Computed values

Within HSE06, BMg2Pd2Pt4(101) (I4/mmm, #139) (t_film = 9.3 Å) (remark: doubtful: it includes the strain energy of another functional's geometry) is found to have a surface energy of 1.7 J m⁻².

Within HSE06, Pb substituting for Li in LiMnBO3 (P-6) (1 in 6) (remark: not the ground state) is found to have a substitutional energy of 5.7 eV.